compound  case  functional  result
4H-SiC  pair made of magnesium incorporated on the silicon sublattice and vanadium incorporated on the silicon sublattice, 4H polytype, charge +1, spin 1, on the hexagonal site of Si and the quasi-cubic site of Si, about Cs symmetry, nucleus: Si with 4 C at 1.86 to 1.89 Å, 1.86 Å from the atom with the most spin, mean of 2 alike  PBEsol on HSE06 geometries  net spin on the atom (in its Voronoi cell) 0.011 electrons
m-HfO2  pair made of scandium incorporated on the hafnium sublattice and tungsten incorporated on the hafnium sublattice, charge -1, spin 1, about C1 symmetry, nucleus: Sc with 7 O at 2.07 to 2.35 Å, part of the defect, 3.25 Å from the atom with the most spin  HSE  net spin on the atom (in its Voronoi cell) 0.003 electrons; net s spin on the atom (in its PAW sphere) 0.001 electrons; net d spin on the atom (in its PAW sphere) 0.002 electrons